Task: estimate the r2SCAN result for SiO$_2$ [P4$_1$2$_1$2] (α-cristobalite structure, shear system (011)[100], remaining stresses zero).
Answer: separation of the silicon–oxygen neighbours most extended by the load when sheared to 17.5% strain 1.625 Å, separation of the silicon–oxygen neighbours most extended by the load when sheared to 21% strain 1.629 Å, separation of the silicon–oxygen neighbours most extended by the load when sheared to 24.5% strain 1.632 Å, separation of the silicon–oxygen neighbours most extended by the load when sheared to 28% strain 1.636 Å, separation of the silicon–oxygen neighbours most extended by the load when sheared to 31.5% strain 1.639 Å and separation of the silicon–oxygen neighbours most extended by the load when sheared to 35% strain 1.643 Å